DFT results

Ge3N4 (I41/amd), Mn substituting for Ge (6-fold site), 1 in 12 by DFT (PBEsol) → computed largest energy gap near the Fermi level 0.921 eV, computed E_LUMO − E_HOMO 0.921 eV